Simulation summary

crystal & symmetry & method & shear modulus G [GPa] & Young's modulus [GPa] \\
\hline
La5CuBi3 & P63/mcm & PBEsol & 22 & 58 \\